Task: estimate the GGA-PBE result for In<sub>Zn</sub> in ZnMgF<sub>4</sub> (space group Cmmm) (substitution level 1/4) (remark: doubtful: the moment doesn't fit the electron count, so bands are partly filled on this k-mesh).
Answer: net magnetic moment of the simulation cell (spin only) 0.531 μB and maximum local spin moment 0.237 μB

Q: What does PBE+D3(BJ) give for Te substituting for Br in CdI2-type MgBr2 (space group P-3m1) (under -0.5% of biaxial strain in the (0001) plane, 1 in 18)?
A: The net magnetic moment of the simulation cell (spin only) is 0.998 μB and the maximum local spin moment is 0.381 μB.

Task: estimate the r2SCANh result for V<sub>Sn</sub><sup>×</sup> in SnSi<sub>5</sub>C<sub>6</sub> (space group P3m1) (supercell of 48 atoms) (remark: doubtful: the moment doesn't fit the electron count, so bands are partly filled on this k-mesh).
Answer: net magnetic moment of the simulation cell (spin only) 1.5 μB and maximum local spin moment 0.385 μB

Task: estimate the GGA-PBEsol result for V<sub>Ga</sub><sup>×</sup> in GaYO<sub>3</sub> (space group R32) (supercell of 40 atoms).
Answer: net magnetic moment of the simulation cell (spin only) 3 μB and maximum local spin moment 0.186 μB

Task: estimate the rev-vdW-DF2 result for V<sub>Ba</sub><sup>×</sup> in Ti<sub>3</sub>SrBa<sub>2</sub>O<sub>9</sub> (space group Pm) (supercell of 30 atoms) (remark: doubtful: the moment doesn't fit the electron count, so bands are partly filled on this k-mesh).
Answer: net magnetic moment of the simulation cell (spin only) 0.565 μB and maximum local spin moment 0.038 μB

Task: estimate the GGA-PBE result for V<sub>N</sub><sup>×</sup> (site 1 of 2) in β-Ge<sub>3</sub>N<sub>4</sub> (supercell of 28 atoms) (remark: doubtful).
Answer: net magnetic moment of the simulation cell (spin only) 0.407 μB and maximum local spin moment 0.096 μB

Q: What does revPBE give for W<sub>Se</sub><sup>×</sup> (next to 1 Mo and 2 W) in a sheet of Mo<sub>2</sub>WS<sub>2</sub>Se<sub>4</sub> (supercell of 27 atoms)?
A: The net magnetic moment of the simulation cell (spin only) is 2 μB and the maximum local spin moment is 1.069 μB.

Q: What does PW91 give for C<sub>N</sub> in SrBaNBr (space group R3m) (substitution level 1/7)?
A: The net magnetic moment of the simulation cell (spin only) is 1 μB and the maximum local spin moment is 0.588 μB.

Task: estimate the GGA-PBE result for a neutral Li-on-Ta antisite in ferroelectric LiTaO3 (space group R3c) (40-atom cell) (remark: doubtful).
Answer: net magnetic moment of the simulation cell (spin only) 4 μB and maximum local spin moment 0.789 μB

Q: What does r2SCAN meta-GGA give for a neutral Ta interstitial in Ta2O5 (space group Pbam) (28-atom cell)?
A: The net magnetic moment of the simulation cell (spin only) is 1 μB and the maximum local spin moment is 0.620 μB.

Q: What does GGA-PBEsol give for Si<sub>Bi</sub> in monoclinic VBiO<sub>4</sub> (space group C2/c) (substitution level 1/4)?
A: The net magnetic moment of the simulation cell (spin only) is 0.997 μB and the maximum local spin moment is 0.646 μB.

Task: estimate the r2SCAN meta-GGA result for C<sub>As</sub> in a sheet of BAs (substitution level 1/16) (remark: doubtful).
Answer: net magnetic moment of the simulation cell (spin only) 1 μB

Task: estimate the DFT-LDA result for Ge<sub>P</sub> (site 2 of 2) in ZnCsBP<sub>2</sub>O<sub>8</sub> (space group P-1) (substitution level 1/4).
Answer: net magnetic moment of the simulation cell (spin only) 1 μB and maximum local spin moment 0.198 μB

Task: estimate the rSCAN result for P<sub>i</sub><sup>×</sup> in Al<sub>3</sub>P<sub>2</sub>As (space group P3m1) (biaxial ε<sub>∥</sub> = -1.2% in (0001) ({111} in cubic indices), 24 atoms/cell).
Answer: net magnetic moment of the simulation cell (spin only) 1 μB and maximum local spin moment 0.244 μB

Q: What does GGA-PBE give for Cu<sub>i</sub><sup>×</sup> in trigonal ZrLi<sub>2</sub>F<sub>6</sub> (supercell of 27 atoms)?
A: The net magnetic moment of the simulation cell (spin only) is 1 μB and the maximum local spin moment is 0.150 μB.

Task: estimate the GGA-PBE result for a neutral lithium vacancy defect in layered CoLiO2 (28-atom host supercell).
Answer: net magnetic moment of the simulation cell (spin only) 1.002 μB and maximum local spin moment 0.125 μB

Task: estimate the DFT-LDA result for Li<sub>Zn</sub> in Co<sub>2</sub>ZnS<sub>4</sub> (space group I4<sub>1</sub>/amd) (substitution level 1/4) (remark: doubtful).
Answer: net magnetic moment of the simulation cell (spin only) 0.056 μB and maximum local spin moment 0.004 μB

Task: estimate the r2SCAN meta-GGA result for La substituting for Hf in HfSiC2 (space group R3m) (1 in 7).
Answer: net magnetic moment of the simulation cell (spin only) 0.999 μB and maximum local spin moment 0.390 μB

Task: estimate the r2SCAN meta-GGA result for Sb<sub>S</sub> in S (space group P3<sub>1</sub>21) (substitution level 1/27).
Answer: net magnetic moment of the simulation cell (spin only) 1 μB and maximum local spin moment 0.338 μB

Q: What does PBE+D3(BJ) give for Bi<sub>Si</sub> in willemite-II Si<sub>3</sub>N<sub>4</sub> (space group I-43d) (substitution level 1/12)?
A: The net magnetic moment of the simulation cell (spin only) is 0.959 μB and the maximum local spin moment is 0.129 μB.

Q: What does GGA-PBE give for C<sub>N</sub> (site 3 of 3) in Sc<sub>2</sub>YN<sub>3</sub> (space group P-3m1) (doped with 16.7% carbon) (remark: doubtful)?
A: The net magnetic moment of the simulation cell (spin only) is 0.105 μB and the maximum local spin moment is 0.063 μB.

Q: What does DFT-LDA give for a neutral Si vacancy (next to 2 Ge and 2 Si) in SiGe (space group Pmc21) (24-atom cell)?
A: The net magnetic moment of the simulation cell (spin only) is 0.000 μB and the maximum local spin moment is 0.000 μB.

Task: estimate the GGA-PBEsol result for As<sub>O</sub> (site 3 of 8) in SiO<sub>2</sub> (space group P1) (substitution level 1/16).
Answer: net magnetic moment of the simulation cell (spin only) 1 μB and maximum local spin moment 0.333 μB

Q: What does GGA-PBE give for V<sub>Cd</sub><sup>×</sup> in wurtzite CdTe (supercell of 36 atoms) (remark: doubtful)?
A: The net magnetic moment of the simulation cell (spin only) is 0.491 μB and the maximum local spin moment is 0.046 μB.

Task: estimate the HSE06 hybrid DFT result for a neutral Sr vacancy (9-fold site) in SrSi2 (space group Pnma) (24-atom cell) (remark: doubtful).
Answer: net magnetic moment of the simulation cell (spin only) 0.500 μB and maximum local spin moment 0.064 μB

Q: What does GGA-PBEsol give for Al<sub>Ge</sub> in a sheet of GeSe (doped with 25% aluminum) (remark: doubtful)?
A: The net magnetic moment of the simulation cell (spin only) is 0.250 μB and the maximum local spin moment is 0.057 μB.

Q: What does HSE06 hybrid DFT give for B<sub>C</sub> in a sheet of C (substitution level 1/32) (remark: doubtful)?
A: The net magnetic moment of the simulation cell (spin only) is 1 μB.

Q: What does GGA-PBEsol give for Cd<sub>Au</sub> in AuLiF<sub>6</sub> (space group R-3) (substitution level 1/4)?
A: The net magnetic moment of the simulation cell (spin only) is 3 μB and the maximum local spin moment is 0.391 μB.

Task: estimate the DFT-LDA result for Sb<sub>Se</sub> (site 3 of 3) in Mo<sub>2</sub>SSe<sub>3</sub> (space group P3m1) (substitution level 1/12) (remark: doubtful).
Answer: net magnetic moment of the simulation cell (spin only) 0.000 μB and maximum local spin moment 0.000 μB

Q: What does PBE+D3(BJ) give for N<sub>S</sub> in Ga<sub>4</sub>TeSe<sub>2</sub>S (space group P3m1) (substitution level 1/4) (remark: doubtful)?
A: The net magnetic moment of the simulation cell (spin only) is 0.214 μB and the maximum local spin moment is 0.036 μB.

Q: What does DFT-LDA give for Al<sub>Si</sub> (site 1 of 2) in Ge<sub>3</sub>Si<sub>3</sub>N<sub>8</sub> (space group C2) (substitution level 1/6)?
A: The net magnetic moment of the simulation cell (spin only) is 1 μB and the maximum local spin moment is 0.102 μB.

Task: estimate the PBE0 result for Fe_{Mo} (next to 3 S and 3 Te) in Mo2SSeTe2 (space group #156) (1 in every 8 substituted).
Answer: net magnetic moment of the simulation cell (spin only) 2 μB and maximum local spin moment 3.181 μB